Calculated properties

MgNiSn2 [No. 65]
functional: r2SCAN
electrons per atom (filled shells, Ni 3d): 9.0
band centre from the Fermi level (filled shells, Ni 3d): -2.08 eV
electrons per atom (filled shells, Sn 5s): 1.5
band centre from the Fermi level (filled shells, Sn 5s): -7.76 eV
electrons per atom (filled shells, Sn 5p): 2.9
band centre from the Fermi level (filled shells, Sn 5p): -3.41 eV

La2CeN3 [No. 15]
functional: r2SCAN
electrons per atom (filled shells, La 5d): 1.4
band centre from the Fermi level (filled shells, La 5d): -2.44 eV
electrons per atom (filled shells, La 4f): 0.2
band centre from the Fermi level (filled shells, La 4f): -2.16 eV
electrons per atom (filled shells, Ce 5d): 1.6
band centre from the Fermi level (filled shells, Ce 5d): -2.60 eV

B2 LuCd
functional: r2SCAN
interband ε2 (0.5 eV): 2.1
interband ε2 (0.75 eV): 1.7
interband ε2 (1 eV): 12
interband ε2 (1.25 eV): 23
interband ε2 (1.5 eV): 23
interband ε2 (2 eV): 17

LaNiZnGe2 [No. 129]
functional: r2SCAN
volume: 18.2 Å³ per atom

wurtzite-stannite Cu2HgSiS4
functional: r2SCAN
electrons per atom (filled shells, Cu 3d): 9.8
band centre from the valence band top (filled shells, Cu 3d): -1.72 eV
electrons per atom (filled shells, Hg 5d): 10
band centre from the valence band top (filled shells, Hg 5d): -7.34 eV
electrons per atom (filled shells, Si 3p): 2.2
electrons per atom (filled shells, S 3p): 4.8

Rh2AgSi [No. 123]
functional: r2SCAN
volume: 14.1 Å³ per atom

Ni2PtCu [No. 119]
functional: r2SCAN
sizes of spin moments (with spin-orbit coupling, Pt): 0.27 μB
net spin moment (with spin-orbit coupling): 1.79 μB per formula unit

RbMnIBr2 [P21/m]
functional: r2SCAN+U+rVV10
net moment: 0.00 μB per atom

CoNi2Be3 [Cmmm]
functional: r2SCAN
width of hyperbolic range: 0.00 eV
mean interband ε2 from 800 to 2500 nm: 29

RbTlSiSe3 [No. 12]
functional: r2SCAN+rVV10
nearest neighbours (Si–Se): 2.23 Å
nearest neighbours (Tl–Se): 3.04 Å
nearest neighbours (Rb–Se): 3.42 Å

HfIr6Zn5 [No. 65]
functional: r2SCAN
unscreened plasma energy of free electrons: 5.71 eV
least unscreened plasma energy over polarisations: 5.43 eV
lowest plasmon: 19.60 eV
sunlight absorbed by an opaque piece: 41 %
daylight through a 10 nm film: 29 %
width of hyperbolic range: 0.00 eV

WRuP [No. 62]
functional: r2SCAN
volume: 13.4 Å³ per atom

Sr2PdSi [No. 160]
functional: r2SCAN+rVV10
reflectance (450 nm): 45 %
reflectance (550 nm): 46 %
reflectance (633 nm): 64 %
reflectance (650 nm): 66 %

CaLaMg2Sn2 [No. 164]
functional: r2SCAN
field gradient Vzz (Sn): 1.91 ×10²¹ V/m²
field gradient's asymmetry (Sn): 0.00

Ba2CuO2Se [No. 123]
functional: r2SCAN
nearest neighbours (Cu–O): 2.01 Å
nearest neighbours (Ba–O): 2.73 Å
nearest neighbours (Ba–Se): 3.41 Å

Na2FeU2(C2O4)6·4H2O [No. 2]
functional: r2SCAN+U
volume: 11.1 Å³ per atom